compound & symmetry & system & theory & calculated band gap [eV] \\
\hline
orthorhombic Ti$_3$GeN & Cmcm & - & HISS+SOC & 0.00 \\
tetragonal Fe$_4$Pt$_6$CoNi & P4/mmm & 1 + 1 superlattice & DFT-HSE06 & 0.00 \\
tetragonal Pd$_2$AlGa & P4/mmm & 1 + 1 superlattice & DFT-PBEsol & 0.00 \\
orthorhombic Hf$_2$ZrTaW$_4$Si$_4$ & Aem2 & 2 + 2 superlattice & DFT-PBEsol & 0.00 \\
GeSb2Se4 & - & sheet & DFT-HSE06 & 0.40 \\
tetragonal Fe$_3$AlSiGe & P4/mmm & 1 + 1 superlattice & DFT-HSE06 & 0.00 \\
cubic CsKRuI$_6$ & F$\bar{4}$3m & 1 + 1 superlattice & WC & 0.00 \\
AgScS2 & I-42d & - & DFT-HSE06 & 2.87 \\
orthorhombic Ca$_2$Pb$_4$Te$_3$Se$_3$ & Pmmm & 1 + 1 superlattice & DFT-HSE06 & 1.33 \\
tetragonal TaMoRh$_2$ & P4/mmm & 1 + 1 superlattice & DFT-HSE06 & 0.00 \\
Sc$_2$Se$_3$ & - & two-dimensional structure, two layers, parallel, Se over a deeper Se & N12-SX & 2.25 \\
tetragonal Cu$_3$In & I4/mmm & - & DFT-r2SCAN & 0.00 \\